Calculated properties

V_{In} in bixbyite In2O3 (charge +2, spin 3/2, on the In site with 6 O at a mean 2.19 Å, about C2 symmetry, nucleus: In with 5 O at 2.10 to 2.19 Å, 4.57 Å from the atom with the most spin, mean of 2 alike) was studied in DD-PBE0 on HSE06 geometries (remark: a lower, rearranged state exists; the state is in doubt; the ground state is unsure; the isotropic part lacks core polarization), where its isotropic hyperfine coupling constant a_iso for ¹¹⁵In equals -9.67 MHz and its ¹¹⁵In anisotropic HF coupling A_aniso (A∥ = A_iso + 2A_aniso) equals 0.28 MHz.
Within HSE06, substitutional Tc on the Ga site in InGaZnO4 (P2/m) (Ga and Zn ordered in rows, charge +2, spin 1, about Cs symmetry, nucleus: In with 6 O at 2.13 to 2.26 Å, 3.67 Å from the atom with the most spin, mean of 2 alike) (remark: the isotropic part lacks core polarization) is found to have an isotropic hyperfine coupling constant a_iso for ¹¹⁵In of 14.5 MHz and a ¹¹⁵In anisotropic HF coupling A_aniso (A∥ = A_iso + 2A_aniso) of 1.86 MHz.